compound; space group; case; method; remark; result
Pr3RhTe4; I-42d; -; hybrid DFT (HSE06); 4f levels left out; "calculated minimum vertical gap between the valence and conduction bands 0.75 eV; calculated band gap in the presence of spin-orbit coupling 0.71 eV"
Ba24N7HF24; Cm; -; r2SCANh; -; density ρ 4.99 g cm⁻³
Ca2IrSi; R3m; -; r2SCAN+rVV10; -; "G 14 GPa; E 38 GPa"
ordered Ga0.5Al0.5Te; R3m; -; r2SCAN+rVV10; -; formation energy -0.44 eV/atom
CaNb2C3; C2/m; -; DFT (r2SCAN); -; "density ρ 5.84 g cm⁻³; energy above the lowest-energy combination of other phases 250 meV per atom; crystal binding energy relative to isolated atoms 6.58 eV/atom; electronic density of states at the Fermi level N(EF) 0.16 per eV per atom"
YAM (YAM); -; -; HSEsol; -; calculated band gap 5.98 eV
Ni7Ga4Si3; R3; slab: large; DFT (r2SCAN); -; "r²SCAN ΔE_ads(H) -0.02 eV; r²SCAN ΔE_ads(S) -1.26 eV; hydrogen adsorption energy minus sulfur adsorption energy with the r2SCAN meta-GGA functional 1.23 eV"
NiIr7 (110); Fm-3m; -; DFT (r2SCAN); -; surface energy γ 2.88 J m-2
LaMo6Te8; R-3; -; DFT (r2SCAN); -; formation energy -0.51 eV/atom
GdMgSn; I4/mmm; -; DFT (r2SCAN); -; K0 60 GPa
Pd17Se2; Amm2; -; DFT (r2SCAN); the magnetic order is undecided; "max. atomic moment 0.46 μ_B; magnetization 0.17 T; spin polarization ratio at the Fermi energy (absolute value) 59 %; energy of the lowest non-ferromagnetic order relative to the ferromagnetic state 0.0 meV per magnetic atom"
La2InAlO6; P21/c; -; DFT (r2SCAN); -; "G 82 GPa; E 212 GPa"
Cs4Zn3As2S2 (100); C2/m; -; HSE06, as a correction to r2SCAN+rVV10; -; "HSE06 ionisation potential (IP) 1.99 eV; HSE06 electron affinity of the most stable surface -0.33 eV"
ZnSc3Ga3O10; P2/m; -; hybrid DFT (HSE06); -; calculated band gap 4.51 eV
SmCuAl3; P4/nmm; -; DFT (r2SCAN); -; formation energy -0.48 eV/atom
hafnium(IV) nitride; P21/m; -; DFT (r2SCAN); -; net magnetic moment μ 0.00 μB/atom
ScRu3Be2Al6 (11-21); P6/mmm; -; DFT (PBEsol); -; surface energy γ 2.00 J m-2
HgBe2Te3; Imm2; -; r2SCAN+rVV10; -; formation energy -0.32 eV/atom
Ca6Mg23; Fm-3m; -; BEEF-vdW; -; "density ρ 1.70 g cm⁻³; energy above the lowest-energy combination of other phases 9 meV per atom; electronic density of states at the Fermi level N(EF) 0.61 per eV per atom"
Co2SnAs; P21/c; -; r2SCAN+rVV10; -; "G 83 GPa; E 209 GPa"
Gd2B4O9; P-1; -; DFT (r2SCAN); -; "max. atomic moment 6.88 μ_B; magnetization 0.00 T; energy of the lowest non-ferromagnetic order relative to the ferromagnetic state -1 meV per magnetic atom"
Hf8Al2Pb2N5; P-3m1; -; DFT (r2SCAN); -; cell volume per atom 16.3 Å3/atom
Hg3SeS2; Cc; -; r2SCAN+rVV10; -; "density ρ 7.73 g cm⁻³; energy above the lowest-energy combination of other phases 38 meV per atom; crystal binding energy relative to isolated atoms 2.05 eV/atom; electronic density of states at the Fermi level N(EF) 0.01 per eV per atom"
ordered CuIn0.5Al0.5Te2 (001); I-42m; -; r2SCAN+rVV10; -; ionization energy 4.81 eV